Simulation summary

the reaction (CH3)2NNH2* → N(CH3)2* + NH2* on Mo(110) precovered with 5.3 I per nm², 1.12 nm² cell by rev-vdW-DF2 (remark: the barrier may be too high, as the path starts above the reactants' lowest state; the layer rearranges into a higher form than its reference, and a lower one may exist) -> N-N distance in the transition state (breaking bond) 1.88 Å, magnitude of the transition state's imaginary frequency (rigid slab) 486 cm-1, net Bader charge on the adsorbate in the transition state -0.28 e, zero-point correction to the forward barrier -0.07 eV